When diffusion of interstitial nitrogen in ordered Sc0.5Al0.5N in Pmc2_1 (path: the easiest) is calculated with r²SCAN on a learned potential's paths, the activation barrier for hopping is 1.34 eV. We ran HSE06 on C on O's site next to Ca on Hf's site in monoclinic HfO2 in P21/c (remark: the host may rearrange around Ca_Hf(0)) and found that its binding energy (neutral pair from neutral constituents, positive means attraction) is 5.11 eV.